{"compound": "CdSn4O5", "space_group": "I-4m2", "system": "on the lattice of CdZn4O5", "method": "hybrid DFT (HSE06)", "calculated band gap [eV]": 0.00}
{"compound": "1T-chromium ditelluride", "method": "HISS", "calculated band gap [eV]": 0.00}